First-principles data

compound, symmetry, case, functional, result
Pd6Ge2Sb, "P-62m, hexagonal", "(10-10) face, thickness t = 18.5 Å", r²SCAN, work function 4.60 eV
Ge2SSe, "Pmn2_1, orthorhombic", -, rev-vdW-DF2, bulk modulus 30 GPa